Computed values

* FePI [Pmn21], +1% uniaxial strain along [010]: MACE-MPA-0 (machine-learned potential) (remark: doubtful: it relaxed to a cell whose proportions differ from the given one's by over 8%) frequency of the lowest Γ-point optical mode (negative values denote imaginary frequencies) 63.35 cm⁻¹